We ran r2SCAN+rVV10 on adsorbed TiF$_4$ on the hydroxylated (-111) surface of monoclinic ZrO$_2$, with 4.5 bridging OH groups per nm² (undissociated, 0.75 molecules/nm²) (remark: a bond of the surface opens) and found that its closest bonding distance of adsorbate F to surface Zr is 2.18 Å, its closest bonding distance of adsorbate Ti to surface O is 1.99 Å, its minimum H-bond length, surface O-H···F (H···acceptor distance) is 1.72 Å and its largest Ti-F bond length change upon adsorption is 0.190 Å.